At the TM level, the (11-20) surface of InGa2AlO6 (R-3) (7.8 Å film) (remark: doubtful: it includes the strain energy of another functional's geometry) shows a surface formation energy of 1.48 J m-2.